Simulation summary

We ran r²SCAN+U+rVV10 on Tl₂Fe(CO₃)₂ (C2/m, No. 12) and found that its formation enthalpy is -1.40 eV per atom. We ran r2SCAN on HoPtAl (Pnma, No. 62) and found that its volume-normalized absorption cross section of a small nanosphere in water (400–700 nm) is 19 μm²/μm³ and its volume-normalized absorption cross section of a small nanosphere in water (700–1350 nm) is 5.0 μm²/μm³.